Simulation summary

Within LAK on r2SCAN geometries, an O atom (bonded to 2 In and 2 Zn; 3.45 Å from the defect) at interstitial H (charge +1; as a hydroxyl; nearest metals In at 2.3 Å, In at 2.5 Å, In at 2.6 Å, Ga at 2.6 Å and In at 3.2 Å) in amorphous In-Ga-Zn oxide (In:Ga:Zn = 5:1:3) (remark: such values missed their lab check; a learned potential made the glass) is found to have a ¹⁷O quadrupole coupling C_Q (eQV_zz/h) of -1.88 MHz.

the electron-induced loss of a singly charged fluorine cation from gas-phase PF$_{2}$Br leaving neutral PFBr and 2 free electrons was studied in ωB97M-V//ωB97X-D3(BJ) (remark: not checked against measurements), where its thermodynamic threshold (T = 0 K) equals 22.73 eV.

Within r2SCAN+rVV10//rev-vdW-DF2, the dissociation of adsorbed CH$_{2}$NH$_{2}$ into adsorbed CH$_{2}$ and NH$_{2}$ on the Si-terminated NiSi$_{2}$(111) surface (remark: not checked against measurements) is found to have a reaction energy at infinite separation of the adsorbed species of -0.34 eV.

A Zn atom (bonded to 3 O; to 4 O without the defect; 1.85 Å from the defect) at an O vacancy (charge 0; the missing O was bonded to 1 In and 2 Zn; nearest metals Zn at 1.9 Å, In at 1.9 Å, Zn at 2.3 Å, Ga at 2.8 Å and Ga at 3.0 Å) in glassy InGaZnO$_{4}$ was studied in r²SCAN (remark: not checked against measurements; a learned potential made the glass; with the core hole its sign may differ), where its Zn 1s XPS binding energy shift (initial-state approximation) referenced to the mean of all Zn sites in the defect-free film equals 0.58 eV and its Zn 1s BE shift (initial state only, same atom, defective minus pristine) equals 0.99 eV.

CH₂CNHC* → CH₂CNC* + H* on Rh(111) was studied in harmonic transition-state theory on rev-vdW-DF2 (remark: this method missed its lab check on barriers), where its log10 k$_{f}$(200 °C) in s⁻¹ equals 1.0, its log10 k$_{f}$(300 °C) in s⁻¹ equals 3.1, its log10 k$_{f}$(400 °C) in s⁻¹ equals 4.6 and its log10 of the site-normalized backward rate constant in s⁻¹ at unit coverages, 300 °C equals 1.7.

Within transition-state theory on r2SCAN+rVV10, H2 adsorbed on a full inhibitor layer of methoxytrimethylsilane (bound by SiMe3(OMe) → SiC4H11O* + ½ H2; 2.6 per nm²) on pristine Mo(110) (A = 1.54 nm² per cell) (remark: this method missed its lab check on layers' densities and losses; the adsorbed molecule has a nearly broken bond) is found to have an Arrhenius E$_{a}$ for molecular desorption at 250 °C of 0.46 eV, a log10 of the frequency factor for molecular desorption in s⁻¹ at 250 °C of 14.6, a log10 of the molecular desorption rate constant in s⁻¹ at 150 °C of 9.1, a log10 of the molecular desorption rate constant in s⁻¹ at 250 °C of 10.2, a log10 of the molecular desorption rate constant in s⁻¹ at 350 °C of 10.9 and a log10 of the molecular desorption rate constant in s⁻¹ at 450 °C of 11.4.

C at the coincidence interface of Ru(0001) with bcc Ta(110) (one solute atom per 0.76 nm², matched at 6:5 surface cells, rotated by 19.5°, Ta strained by 0.2% and -1.8%) was studied in r²SCAN (remark: this method missed its lab check; an idealized interface, with no sites tried inside the Ta; the conductor would break within itself first), where its Rice-Wang change in work of separation per solute atom, solute on the Ta fracture surface (negative if embrittling) equals -1.14 eV and its change in ideal work of separation per area, solute remaining on the Ta surface equals -0.24 J/m^2.

The reaction aniline → NHPh* + H* (by N-H scission) on hydroxylated monoclinic HfO$_{2}$($\bar{1}$11) surface with 2.3 terminal and 2.3 bridging OH groups per nm² (A = 1.31 nm² per cell) was studied in HSE06-D3(BJ)//r2SCAN+rVV10 (remark: not checked against measurements; the reference surface relaxed to a lower form; the surface rearranged as it relaxed), where its reaction energy from the separated reactants to the adsorbed products, with the surface annealed equals -1.12 eV.

Within PBE0-D3(BJ)//ωB97X-D3(BJ), the gas-phase dissociative electron attachment e⁻ + Te2 → Te⁻ + Te (parent molecule: ditellurium) (remark: not checked against measurements) is found to have a thermodynamic threshold (T = 0 K) of 0.65 eV.

gaseous SiH3(NHtBu) (name: (tert-butylamino)silane) was studied in ωB97M-V without VV10//ωB97X-D3(BJ) (remark: not checked against measurements), where its mean electronic polarisability at zero frequency equals 12.9 Å^3.

one Mo atom on free-standing graphene with a 21.8° tilt boundary of pentagons and heptagons was studied in RPBE on r2SCAN+rVV10 geometries (remark: not checked against measurements; assumes that the spin changes freely), where its out-of-plane migration barrier through the layer from the landing site equals 3.66 eV.

V_OH defect (one H inside an O vacancy) in a-In-Ga-Zn-O with In:Ga:Zn = 3:1:2 (total charge 0, r(H–Ga) = 1.65 Å, r(H–In) = 2.38 Å, r(H···O) = 2.71 Å to the nearest O) was studied in r²SCAN (remark: a learned potential made the glass), where its H Bader charge equals -0.46 e.